Calculated properties

formula & space group & case & functional & E_surf [J/m^2] \\
\hline
Ni₂HfSi₂(100) surface & I4/mmm, No. 139 & film thickness 5.6 Å & PBEsol & 2.49 \\